* orthorhombic Eu2CuAu3Pb4 [C222]: PBEsol electronic density of states near the Fermi level (within about 0.2 eV) 1.231 states/eV per atom, near-EF spin polarization 73.23 %, largest on-site spin moment 6.606 μ_B
* orthorhombic Ca3Cu2O5 [Immm], ε_biax = -0.5% in the (010) plane: LDA electronic density of states near the Fermi level (within about 0.2 eV) 0.226 states/eV per atom
* tetragonal AgBaOH [P4/nmm]: SCAN electronic density of states near the Fermi level (within about 0.2 eV) 0.094 states/eV per atom
* Cd3SnO [Pm-3m]: AM05 electronic density of states near the Fermi level (within about 0.2 eV) 0.396 states/eV per atom
* ZrTe [P-6m2]: LAK electronic density of states near the Fermi level (within about 0.2 eV) 0.136 states/eV per atom
* cubic Mn2RuIn [F-43m]: PBEsol electronic density of states near the Fermi level (within about 0.2 eV) 0.780 states/eV per atom, average Fermi velocity 2.140 10⁵ m/s, near-EF spin polarization 79.61 %, largest on-site spin moment 3.320 μ_B
* tetragonal Ti2Co4IrPt [P4/mmm]: PBEsol electronic density of states near the Fermi level (within about 0.2 eV) 1.026 states/eV per atom
* orthorhombic Ba2CuP2 [Cmc21]: optB88-vdW electronic density of states near the Fermi level (within about 0.2 eV) 0.616 states/eV per atom
* NdS3 [Cmcm], at 2 GPa: r2SCAN+D3(BJ) electronic density of states near the Fermi level (within about 0.2 eV) 1.128 states/eV per atom, near-EF spin polarization 85.67 %, largest on-site spin moment 2.722 μ_B
* rhombohedral Fe3C [R-3c], parallel spins: PBEsol electronic density of states near the Fermi level (within about 0.2 eV) 0.840 states/eV per atom, near-EF spin polarization -43.90 %, largest on-site spin moment 1.778 μ_B
* tetragonal Pt5AlGe [P4/mmm]: r2SCAN electronic density of states near the Fermi level (within about 0.2 eV) 0.433 states/eV per atom, G_Hill 85.54 GPa, Young's modulus (Voigt–Reuss–Hill average) 227.4 GPa, stiffness matrix element C11 309.8 GPa, stiffness matrix element C12 197.4 GPa, stiffness matrix element C13 170.3 GPa
* Ru3IrGa4 [R-3m]: LDA electronic density of states near the Fermi level (within about 0.2 eV) 0.718 states/eV per atom
* orthorhombic Ni4Ru3Al [Pmmm]: MGGAC electronic density of states near the Fermi level (within about 0.2 eV) 1.103 states/eV per atom
* rhombohedral Ru6Co [R-3m], 1.5 GPa: LDA electronic density of states near the Fermi level (within about 0.2 eV) 1.492 states/eV per atom, largest on-site spin moment 0.000 μ_B
* Ti3VB4 [Cm], +1.5% uniaxial strain along [100], other dimensions held: r2SCAN electronic density of states near the Fermi level (within about 0.2 eV) 0.451 states/eV per atom, strain energy per atom 2.961 meV/atom, uniaxial stress σ (positive in tension) 6.456 GPa
* cubic MgCo2 [Fd-3m], parallel spins: PBEsol+SOC electronic density of states near the Fermi level (within about 0.2 eV) 1.286 states/eV per atom, largest on-site spin moment 1.450 μ_B, max. abs. orbital moment on a single atom 0.080 μ_B
* cubic TbPt4Au [F-43m]: HSE06 electronic density of states near the Fermi level (within about 0.2 eV) 0.328 states/eV per atom, near-EF spin polarization -3.06 %, largest on-site spin moment 5.927 μ_B
* monoclinic MoRu6 [C2/m], ε_biax = -0.8% in the (001) plane: PBEsol electronic density of states near the Fermi level (within about 0.2 eV) 1.044 states/eV per atom, strain energy per atom 3.356 meV/atom, mean in-plane stress σ∥ (positive = tensile) -4.612 GPa
* epsilon-Co3N, ε_biax = +0.8% in the (10-10) plane: r2SCAN electronic density of states near the Fermi level (within about 0.2 eV) 0.947 states/eV per atom, near-EF spin polarization -71.54 %, largest on-site spin moment 1.332 μ_B
* orthorhombic TaVGe [Imma], ε_[100] = -2.4%, uniaxial: r2SCAN+SOC electronic density of states near the Fermi level (within about 0.2 eV) 0.657 states/eV per atom, strain energy per atom 6.854 meV/atom, uniaxial stress σ (positive in tension) -6.028 GPa
* Cu8Si [I4/mmm]: r2SCAN (remark: doubtful: the k-mesh, or the interpolation on it, may be too coarse) electronic density of states near the Fermi level (within about 0.2 eV) 0.252 states/eV per atom
* tetragonal SrPtCuGa2 [P4/nmm], ε_biax = +1.5% in the (001) plane: AM05 (remark: doubtful) electronic density of states near the Fermi level (within about 0.2 eV) 0.490 states/eV per atom
* tetragonal Nb2Mg [I4/mmm]: HSE06 electronic density of states near the Fermi level (within about 0.2 eV) 0.996 states/eV per atom, average Fermi velocity 3.313 10⁵ m/s
* Ag2S3 [R-3m]: HISS electronic density of states near the Fermi level (within about 0.2 eV) 0.302 states/eV per atom